Compound, System, Functional, Remark, ΔE_IS vs. neutral site + H2(g) [eV], E_TS relative to neutral site + H2(g) [eV], "Final-state energy, E_FS, with the bare neutral site and H2 in the gas phase as the energy zero [eV]"
a regular Si-O bond near the interface of SiO2 on the polar faces of 4H-SiC (model 4), "1.4 Å into the amorphous SiO2 from interface 1, the Si face, (0001), of 4H-SiC against SiO2, total charge 0, reaction: Si-O + H2 → Si-H + H-O", r2SCAN meta-GGA, one path at one site in one model; not checked against measurements, -0.01, 2.31, 1.42
an O vacancy near the interface of Al2SiO5 on GaN(0001), "3.0 Å into the amorphous Al2SiO5 from interface 1, the Ga face, (0001), of GaN against Al2SiO5, total charge 0, reaction: the O vacancy + H2 → 2 H on its cations", RPBE, one path at one site in one model; may include a change elsewhere in the stack; not checked against measurements, 0.92, 1.84, 0.54